At the PBEsol on HSE06 geometries level, the B-vacancy pair (BSi–VSi) in 3C-silicon carbide (F4̄3m) (3C polytype, charge -1, spin 1, about Cs symmetry, nucleus: Si with 4 C at 1.85 to 1.90 Å, 3.72 Å from the atom with the most spin, mean of 4 alike) (remark: the ground state is unsure; may be spin-contaminated; the isotropic part lacks core polarization) shows a ²⁹Si isotropic hyperfine coupling constant of 10.0 MHz and a ²⁹Si anisotropic HFCC A_aniso (A∥ = A_iso + 2A_aniso) of 0.13 MHz.